First-principles data

| compound | space group | case | theory | remark | result |
|---|---|---|---|---|---|
| SiC | F-43m | interstitial Al at the Si core of the Lomer edge dislocation, Burgers vector 1/2⟨110⟩, line along ⟨110⟩, glide plane (001), core structure: 5/7 ring, one defect per 12.3 Å of line | HSE06 on r2SCAN geometries | the same calculation in r2SCAN missed its lab check in Si; the crystal between the cell's cores is strongly sheared | dislocation binding energy with the Fermi level at the middle of the band gap, positive if attractive, defect charge +3 in the bulk and +1 at the dislocation core 3.10 eV; segregation energy to the dislocation for charge state +3, sign chosen so that positive means attraction 3.08 eV |
| Au | Fm-3m | interstitial F at the 1/2⟨110⟩ 60° dislocation, dislocation with b = 1/2⟨110⟩ lying along ⟨110⟩ in the (111) slip plane, defect–image distance 8.7 Å along the line | r2SCAN on PBEsol geometries | this method missed its lab check in other metals | dislocation binding energy Eb (Eb > 0 means attraction) 0.88 eV |